Crystal  System  Method  Remark  sum of C atomic spin populations [electrons]  sum of Si atomic spin populations [electrons]  sum of Sn atomic spin populations [electrons]
Si  carbon–tin complex (C_i–Sn_Si), Q = -1, S = 1/2, point group ~Cs  r2SCAN on HSE06 geometries  probably depends on the cell's size  0.01  0.97  0.02